Relaxed structures from a DFT study of amorphous Ti72B18N10; melt-quenched

They can include metastable forms, forms that only their symmetry keeps from distorting, and reference structures, such as a clean host or a free molecule. Many lattices were held, and may come from another functional. Learned potentials proposed many of the starting structures, and made any amorphous part.

A cell of the glass (25 B, 14 N and 101 Ti atoms), relaxed in PBEsol with its volume free:
140
Lattice="12.3066 0 0 0 12.3066 0 0 0 12.3066" pbc="T T T"
N 4.511 3.03 0.085
Ti 9.252 10.15 0.071
B 3.279 11.048 0.095
B 9.173 6.472 0.187
Ti 11.213 7.841 0.153
Ti 0.372 3.099 0.331
B 10.243 3.378 0.307
Ti 1.938 0.677 0.481
Ti 4.868 1.12 0.589
B 7.342 8.794 0.581
Ti 5.533 10.381 0.631
B 7.596 6.98 0.735
Ti 7.453 0.008 0.809
Ti 10.095 1.143 0.786
Ti 1.735 6.339 0.876
Ti 11.206 5.402 0.968
B 6.357 5.841 1.177
Ti 3.636 8.645 1.181
Ti 3.135 3.615 1.476
Ti 5.937 3.566 1.494
Ti 8.51 4.679 1.549
B 0.935 8.353 1.816
B 7.62 10.029 1.781
Ti 9.143 8.057 1.942
Ti 1.771 10.534 1.885
Ti 4.348 6.055 2.124
Ti 11.449 9.764 2.065
Ti 12.249 0.325 2.386
B 6.13 1.268 2.545
Ti 9.315 11.4 2.516
Ti 3.75 12.163 2.523
Ti 8.325 1.877 2.551
Ti 10.823 3.322 2.59
Ti 6.41 8.076 2.678
Ti 0.936 4.691 2.844
N 4.544 4.17 2.89
N 4.316 7.916 2.995
Ti 1.885 2.11 3.079
Ti 11.802 6.878 3.108
B 10.312 0.996 3.242
Ti 6.338 11.368 3.172
N 9.023 3.826 3.331
Ti 2.335 7.38 3.292
N 0.406 10.917 3.33
Ti 4.667 2.38 3.847
Ti 9.154 5.841 3.794
N 8.315 7.829 3.782
Ti 3.926 9.759 3.813
Ti 5.936 5.128 4.13
N 3.209 1.034 4.221
B 6.6 1.007 4.261
Ti 7.312 3.182 4.296
Ti 3.173 4.687 4.341
Ti 0.716 9.184 4.307
Ti 12.007 2.007 4.532
Ti 10.263 8.351 4.527
Ti 8.186 9.893 4.496
Ti 11.135 11.223 4.543
Ti 1.769 11.911 4.525
B 11.765 4.462 4.627
B 1.117 3.834 4.939
Ti 4.655 7.172 4.944
Ti 8.961 0.801 5.145
Ti 9.797 3.491 5.243
B 6.939 11.919 5.255
Ti 4.526 12.26 5.33
Ti 0.951 6.108 5.357
Ti 7.454 7.272 5.525
Ti 5.914 9.797 5.727
B 3.095 10.599 5.819
Ti 2.421 2.164 5.868
Ti 2.373 8.457 5.92
N 8.202 2.544 6.055
Ti 10.468 6.044 6.087
N 10.807 2.007 6.197
Ti 6.512 1.584 6.54
B 2.08 4.421 6.464
Ti 4.615 4.027 6.582
Ti 12.07 0.606 6.708
Ti 12.155 3.506 6.804
Ti 7.522 4.311 6.832
Ti 12.117 8.165 6.834
B 5.827 6.032 6.946
B 5.703 7.74 6.997
Ti 9.376 8.553 7.01
Ti 10.354 11.013 7.012
Ti 0.918 10.577 7.252
Ti 7.84 11.564 7.325
Ti 2.856 12.185 7.449
Ti 3.404 6.506 7.535
Ti 3.941 9.329 7.544
Ti 9.42 1.829 7.736
B 1.924 3.37 7.801
Ti 0.721 5.77 8.096
Ti 7.071 9.187 8.171
B 6.123 3.023 8.293
Ti 10.222 4.739 8.278
Ti 5.291 11.36 8.293
Ti 4.11 2.049 8.371
B 11.444 9.592 8.437
Ti 7.865 6.501 8.454
Ti 1.418 1.497 8.859
N 8.813 8.189 8.932
B 3.012 10.777 9.031
Ti 5.608 4.997 9.098
N 3.426 8.075 9.062
Ti 1.499 8.714 9.118
Ti 7.002 1.051 9.22
Ti 10.739 7.453 9.217
Ti 5.347 7.607 9.24
Ti 11.591 12.036 9.241
Ti 8.115 3.649 9.41
Ti 2.95 4.507 9.392
Ti 9.349 10.065 9.392
N 11.553 5.553 9.536
N 8.795 1.801 9.798
Ti 0.34 3.772 9.87
N 6.736 6.593 10.223
Ti 4.197 0.048 10.458
Ti 10.647 2.247 10.533
Ti 4.016 9.591 10.6
Ti 1.618 11.447 10.573
Ti 9.088 0.035 10.735
Ti 5.6 2.734 10.704
Ti 3.038 6.963 10.692
Ti 11.623 9.746 10.665
Ti 6.832 10.481 10.693
Ti 0.461 6.357 10.89
Ti 8.283 7.877 10.914
B 0.546 1.385 10.998
Ti 10.112 5.078 10.995
B 6.364 0.482 11.241
Ti 2.846 2.506 11.188
Ti 7.342 5.25 11.503
B 2.034 4.661 11.56
Ti 8.138 2.443 11.795
Ti 4.405 4.972 11.828
Ti 5.678 7.548 11.94
Ti 1.465 8.976 11.926
Ti 11.778 11.833 12.145

A cell of the glass (25 B, 14 N and 101 Ti atoms), relaxed in PBEsol with its volume free:
140
Lattice="12.3091 0 0 0 12.3091 0 0 0 12.3091" pbc="T T T"
Ti 9.751 5.219 0.072
Ti 1.681 7.963 0.115
N 2.776 3.083 0.274
Ti 7.028 4.641 0.283
B 9.059 7.512 0.415
Ti 2.649 10.84 0.373
N 5.504 8.393 0.6
Ti 5.064 0.07 0.863
Ti 8.015 11.855 0.931
B 10.12 10.633 0.952
Ti 2.389 1.205 1.103
Ti 11.282 3.063 1.111
B 5.053 5.422 1.065
Ti 11.118 8.214 1.125
Ti 6.997 7.173 1.197
Ti 4.559 3.126 1.272
Ti 10.817 0.372 1.601
Ti 7.007 2.106 1.738
Ti 1.59 3.725 1.755
B 0.544 7.116 1.837
Ti 4.242 7.368 1.94
Ti 8.598 9.253 2.119
Ti 5.802 9.751 2.071
B 9.117 1.646 2.213
Ti 0.878 11.531 2.234
B 3.846 5.087 2.262
B 0.324 1.605 2.46
Ti 8.864 3.923 2.491
Ti 11.632 5.288 2.499
Ti 9.274 6.55 2.574
Ti 1.86 8.925 2.617
N 7.404 10.852 2.712
B 4.168 1.27 2.799
Ti 6.097 4.588 2.943
Ti 3.534 11.308 2.925
N 10.169 8.314 3.004
Ti 10.986 10.208 3.045
Ti 1.977 6.101 3.144
B 5.426 2.318 3.474
Ti 8.895 12.011 3.509
Ti 6.11 12.199 3.569
Ti 6.744 7.37 3.724
Ti 3.417 3.462 3.834
Ti 10.516 2.421 3.925
Ti 11.887 7.764 3.861
Ti 1.877 1.002 4.119
Ti 11.549 0.149 4.181
Ti 7.65 2.09 4.348
Ti 0.531 3.692 4.333
Ti 4.559 8.741 4.362
Ti 7.413 9.88 4.604
B 0.357 5.938 4.726
Ti 4.501 5.995 4.821
Ti 10.462 5.266 4.912
Ti 9.254 7.907 4.935
Ti 1.012 10.481 4.898
Ti 7.65 5.032 5.132
Ti 4.378 1.034 5.184
Ti 1.896 7.966 5.315
B 7.721 12.039 5.463
N 0.622 0.02 5.584
Ti 5.426 3.473 5.615
N 11.167 3.48 5.608
Ti 10.157 10.158 5.609
Ti 3.707 10.774 5.554
N 3.591 4.418 5.72
N 7.357 3.108 6.038
Ti 12.224 1.828 6.153
Ti 9.675 0.728 6.27
Ti 2.649 2.723 6.29
Ti 1.936 5.446 6.25
Ti 6.518 7.822 6.355
Ti 9.32 3.241 6.461
Ti 11.506 6.966 6.571
B 5.995 5.631 6.705
B 8.337 9.099 6.723
B 0.011 9.162 6.726
Ti 6.084 10.59 6.689
Ti 6.778 1.19 6.849
Ti 1.945 0.177 6.992
Ti 3.871 7.626 7.12
Ti 11.73 11.407 7.083
B 4.615 2.168 7.317
Ti 11.804 4.119 7.522
Ti 8.718 6.26 7.45
Ti 2.205 9.928 7.48
Ti 8.57 11.238 7.598
Ti 4.115 4.684 7.816
Ti 6.956 3.88 7.861
N 2.687 6.166 7.994
Ti 4.223 12.186 7.974
Ti 10.233 8.853 8.109
Ti 1.125 7.572 8.158
B 9.669 4.217 8.488
B 0.14 9.683 8.487
B 10.098 0.226 8.667
B 6.379 11.556 8.678
Ti 2.524 2.456 8.783
B 0.865 11.313 8.763
Ti 12.162 1.284 8.897
Ti 6.148 6.494 8.864
Ti 7.468 9.319 8.934
Ti 8.737 1.993 9.044
Ti 5.756 1.601 9.149
N 0.45 3.204 9.212
Ti 1.356 5.046 9.236
Ti 4.86 9.219 9.153
Ti 10.663 6.09 9.507
N 7.015 2.997 9.752
Ti 3.41 6.766 9.807
Ti 11.194 11.023 9.867
B 3.222 4.217 10.059
Ti 8.265 4.492 10.149
Ti 1.886 9.556 10.073
Ti 2.122 0.087 10.33
B 10.316 0.848 10.28
Ti 10.97 3.433 10.292
Ti 5.444 4.224 10.337
Ti 8.158 11.882 10.345
B 1.218 6.98 10.48
Ti 11.812 8.387 10.497
Ti 4.983 11.63 10.605
N 6.764 5.713 10.728
Ti 8.189 7.165 10.673
Ti 1.303 3.026 11.142
Ti 3.889 2.09 11.212
Ti 6.76 1.696 11.446
Ti 9.421 9.517 11.483
Ti 5.386 6.858 11.557
B 10.283 7.23 11.583
Ti 6.697 9.693 11.738
Ti 12.111 0.906 11.804
Ti 4.037 9.107 11.763
N 6.6 11.85 11.79
B 10.095 11.826 11.842
N 3.507 0.196 11.855
Ti 9.276 1.959 12.095
Ti 3.074 5.148 12.115
Ti 0.039 5.797 12.116
Ti 12.202 10.503 12.265

A cell of the glass (25 B, 14 N and 101 Ti atoms), relaxed in PBEsol with its volume free:
140
Lattice="12.33 0 0 0 12.33 0 0 0 12.33" pbc="T T T"
Ti 4.167 3.161 0.031
Ti 5.79 5.571 0.162
Ti 4.731 8.08 0.172
B 8.895 8.661 0.247
Ti 8.351 10.885 0.198
Ti 9.138 1.484 0.299
Ti 1.375 0.666 0.401
Ti 2.734 10.177 0.352
Ti 4.367 0.511 0.583
B 2.312 4.627 0.727
Ti 6.869 3.089 0.839
Ti 9.394 4.224 0.751
Ti 0.18 8.937 0.756
Ti 11.918 2.829 0.918
Ti 8.074 6.631 0.932
Ti 11.06 11.729 1.065
B 11.482 5.074 1.17
Ti 2.364 7.193 1.398
B 12.039 6.684 1.549
B 0.899 11.072 1.599
N 9.115 12.219 1.612
N 3.626 8.781 1.704
Ti 7.049 0.239 1.759
Ti 2.205 2.63 1.967
Ti 10.257 8.563 1.951
Ti 7.306 8.94 2.01
Ti 4.944 10.362 1.996
Ti 3.943 5 2.216
Ti 4.728 2.364 2.539
Ti 1.057 5.063 2.734
Ti 2.807 12.067 2.703
Ti 10.237 5.911 2.841
Ti 6.743 5.462 2.948
Ti 2.243 9.544 2.979
Ti 4.787 7.707 3.097
Ti 0.3 0.782 3.163
Ti 9.585 1.154 3.242
Ti 8.579 3.615 3.216
B 8.407 7.234 3.194
Ti 9.237 10.852 3.204
B 5.073 0.053 3.26
Ti 11.435 3.358 3.369
Ti 0.306 7.605 3.492
N 5.873 9.401 3.514
Ti 11.91 10.341 3.484
Ti 6.681 1.664 3.817
B 2.741 3.846 3.842
N 4.961 5.675 3.844
B 1.296 3.001 4.028
Ti 6.782 11.14 4.211
N 10.02 4.513 4.328
N 11.214 1.655 4.442
Ti 10 8.141 4.475
N 8.399 2.168 4.63
Ti 3.116 6.176 4.562
Ti 2.952 1.546 4.675
Ti 7.056 8.354 4.744
Ti 4.26 10.35 4.668
Ti 4.682 3.791 4.881
Ti 8.632 5.836 5.196
B 10.283 10.194 5.211
Ti 1.589 11.441 5.23
Ti 11.36 5.443 5.511
B 1.057 6.503 5.473
Ti 10.968 12.242 5.455
Ti 9.999 2.911 5.622
Ti 6.032 5.937 5.569
B 11.992 7.588 5.602
Ti 2.051 8.559 5.627
Ti 5.417 0.64 5.809
Ti 0.385 1.97 5.862
Ti 7.224 3.359 5.855
Ti 1.66 4.336 6.025
Ti 8.287 0.808 6.172
Ti 12.082 9.714 6.311
Ti 8.404 10.252 6.252
N 6.958 11.685 6.272
N 1.954 0.749 6.368
Ti 4.525 7.697 6.628
B 2.409 6.576 6.685
Ti 5.674 10.214 6.68
B 11.667 3.669 6.938
B 3.476 9.792 7.002
Ti 10.087 7.964 7.063
Ti 3.493 11.992 7.242
Ti 2.978 2.244 7.306
B 8.799 6.207 7.397
Ti 7.17 7.73 7.409
B 1.841 10.163 7.383
Ti 4.163 5.003 7.498
Ti 0.32 6.898 7.549
N 5.748 6.284 7.582
B 8.592 2.688 7.658
Ti 0.605 12.103 7.696
Ti 10.247 11.174 7.9
N 2.435 4.047 8.045
Ti 6.249 2.239 8.137
Ti 10.012 4.541 8.13
Ti 7.182 4.857 8.069
Ti 10.741 1.693 8.207
B 8.548 1.112 8.382
Ti 6.927 11.922 8.39
Ti 2.793 8.161 8.451
Ti 0.584 3.445 8.701
Ti 0.192 9.496 9.018
B 10.444 8.6 9.121
Ti 5.525 9.577 9.123
Ti 8.398 9.688 9.099
Ti 1.923 5.657 9.231
N 1.034 7.601 9.283
N 7.06 8.146 9.377
Ti 8.841 7.031 9.528
Ti 2.849 10.624 9.519
B 11.597 11.982 9.518
Ti 5.502 6.789 9.562
Ti 4.478 0.578 9.723
Ti 3.451 3.171 9.679
Ti 1.555 0.933 9.767
Ti 11.663 6.684 9.894
Ti 8.596 2.612 10.029
Ti 9.276 12.222 10.246
N 0.372 4.811 10.254
Ti 5.981 3.724 10.446
B 3.902 8.812 10.502
B 7.189 10.982 10.494
Ti 10.94 4.089 10.927
Ti 8.151 5.067 10.922
Ti 1.796 8.156 11.033
Ti 11.466 1.32 11.061
Ti 10.424 9.604 11.091
Ti 0.497 11.102 11.249
Ti 6.741 0.86 11.27
B 3.001 1.493 11.307
Ti 7.11 8.596 11.33
B 2.915 12.074 11.26
Ti 1.418 3.273 11.356
Ti 3.492 5.733 11.375
Ti 5.193 10.779 11.5
Ti 0.707 5.778 12.042
Ti 10.359 6.757 12.213
